crystal, space group, case, functional, remark, result
TiNi4Cu3, I4/mmm, -, MS1, -, density of states N(E) averaged over approximately E_F ± 0.2 eV 0.652 states/eV per atom
Ta4PtNi, -, "(101) film, about 8 Å thick, with Pd for the outermost Ni", BEEF-vdW, -, density of states N(E) averaged over approximately E_F ± 0.2 eV 1.019 states/eV per atom
delta′-Ti2N, I41/amd, "(101) surface, 3.7 Å film", HISS, -, density of states N(E) averaged over approximately E_F ± 0.2 eV 0.439 states/eV per atom
Fe3SnGe, R-3m, -, PBEsol, -, density of states N(E) averaged over approximately E_F ± 0.2 eV 0.602 states/eV per atom; spin polarization near E_F 0.02 %; polycrystalline shear modulus in the Voigt-Reuss-Hill approximation 71.98 GPa; E_Hill 182.6 GPa; C11 252.3 GPa; C12 111.9 GPa
Sn4Au4Cu3In (100), "C2/m, No. 12", d_slab = 6.6 Å, r2SCAN, doubtful, density of states N(E) averaged over approximately E_F ± 0.2 eV 0.344 states/eV per atom
AgY2Se (001), "Cmcm, No. 63", d_slab = 4.1 Å, HISS, -, density of states N(E) averaged over approximately E_F ± 0.2 eV 0.587 states/eV per atom
Nb2O2F3 (001), "C2/c, No. 15", d_slab = 13.4 Å, PBEsol, -, density of states N(E) averaged over approximately E_F ± 0.2 eV 0.337 states/eV per atom
Ni3PdSc4, "R-3m, No. 166", -, HSEsol, -, density of states N(E) averaged over approximately E_F ± 0.2 eV 0.535 states/eV per atom
Rh4Pd, -, "(001) film, about 14 Å thick ({110} on the underlying cubic axes), with Ir for the outermost Rh", r2SCAN, -, density of states N(E) averaged over approximately E_F ± 0.2 eV 1.527 states/eV per atom
In2AgBa2 (010), "C2/m, No. 12", d_slab = 10.4 Å, HSE06, -, density of states N(E) averaged over approximately E_F ± 0.2 eV 0.585 states/eV per atom
RhTiGe (11-20), "P63/mmc, No. 194", d_slab = 8.6 Å, PBEsol, -, density of states N(E) averaged over approximately E_F ± 0.2 eV 0.828 states/eV per atom
TaMoN, P4/nmm, "(110) surface, 10.8 Å film", PBEsol, -, density of states N(E) averaged over approximately E_F ± 0.2 eV 0.384 states/eV per atom
Co3TaTi2 (101), "P4/mmm, No. 123", d_slab = 8.2 Å, r2SCAN, -, density of states N(E) averaged over approximately E_F ± 0.2 eV 0.801 states/eV per atom
Ag4Sc (110), "I4/m, No. 87", d_slab = 9.2 Å, HSE03, -, density of states N(E) averaged over approximately E_F ± 0.2 eV 0.479 states/eV per atom
AuCa2Ge2 (010), "C2/m, No. 12", d_slab = 4.4 Å, HSE06, -, density of states N(E) averaged over approximately E_F ± 0.2 eV 0.479 states/eV per atom
GaFe5 (100), "C2/m, No. 12", d_slab = 10.3 Å, r2SCAN, -, density of states N(E) averaged over approximately E_F ± 0.2 eV 0.496 states/eV per atom; spin polarization near E_F -33.97 %; largest atomic spin magnetic moment 2.995 Bohr magnetons